Computed values

Zn3CdMg2O6 (P3m1, #156) | GGA-PBE (remark: doubtful: it includes the strain energy of another functional's geometry) | heat of formation -1.7 eV per atom
Zr2CN (Pmmn, #59) | LDA (remark: doubtful: the k-mesh, or the interpolation on it, may be too coarse) | electronic density of states near the Fermi level (within about 0.2 eV) 0.217 states/eV per atom
ZnPb2SnO5 (P3m1), +0.8% biaxial strain in the (0001) plane | LDA | computed band gap 0.0 eV
TiN, keeping the ScN lattice | CHGNet 0.3.0 (machine-learned potential) | elastic stiffness coefficient c11 108.5 GPa | elastic stiffness coefficient c12 182.9 GPa | elastic stiffness coefficient c44 60.99 GPa; vs experimental value: unstrained TiN (cubic, Fm-3m): C11 = 625 GPa, C12 = 165 GPa, C44 = 163 GPa
ZnTe (F-43m) | PET-OMAD-S+D3(BJ) (machine-learned potential) | polycrystalline shear modulus in the Voigt-Reuss-Hill approximation 23.37 GPa | Young's modulus (Voigt–Reuss–Hill average) 61.25 GPa | elastic stiffness coefficient c11 72.94 GPa | elastic stiffness coefficient c12 44.21 GPa | elastic stiffness coefficient c44 32.40 GPa; vs experimental value: shear modulus = 23.5 GPa, Young's modulus = 61.1 GPa, C11 = 71.3 GPa (300 K), C12 = 40.9 GPa (cubic), C44 = 31.1 GPa (cubic, single crystal, 298 K)
Hf2SiGe (Pmmm, #47), keeping the Ti2SiGe lattice | LDA+SOC | electronic density of states near the Fermi level (within about 0.2 eV) 0.331 states/eV per atom
GaInAsSb (R3m, #160), uniaxial strain ε = -0.75% along [11-20] | PET-MAD-S 1.6 (machine-learned potential) | mean atomic volume 29 Å^3/atom
BeTe (Fm-3m) | r²SCAN | heat of formation 0.1 eV per atom
ZrCdSb2 (P3m1, #156) | MACE-MPA-0 (machine-learned potential) | heat of formation -0.1 eV per atom
TiSTe, nanosheet, isotropic in-plane strain of +1% | GGA-PBE (remark: doubtful) | electronic density of states near the Fermi level (within about 0.2 eV) 0.361 states/eV per atom
Al2LuLaO6 (R32, #155), ε_biax = +2% in the (0001) plane | GGA-PBE | harmonic average of the effective mass of holes over crystal directions 0.919 mₑ | mean in-plane stress (negative in compression) 8.498 GPa
NaLiFe2F7 (Imma) | PBE+U | net magnetization 0.1 μB/atom